Computed values

r²SCAN predicts that As₃PSc₈Se₄ (R3̄m) has a volume-specific absorption cross-section σ_abs/V of a small sphere in H₂O (400–700 nm) of 12 μm²/μm³ and a volume-specific absorption cross-section σ_abs/V of a small sphere in H₂O (700–1350 nm) of 16 μm²/μm³.
r²SCAN+U gives O₃₉Sr₁₆V₁₂ (P1) a valence band effective density of states Nv at 300 K of 2.9e+20 cm^-3, a valence-band separation Ev1 − Ev2 within the VBM spin channel of 0.00 eV and a ΔE to VB top of opposite spin of 0.03 eV.
r²SCAN+U predicts that MoO₈P₂Sr (P1̄) has a magnitude of e²qQ/h at the Mo site of 4.77 MHz and a highest pure quadrupole resonance frequency of molybdenum of 1.40 MHz.
r²SCAN gives AlCu₃La₂Zn₄ (P4̄m2) a CIELAB lightness L* of 80, a CIELAB a* (+ red, − green) of 0.00, a CIE b* of -2 and a C* of 2.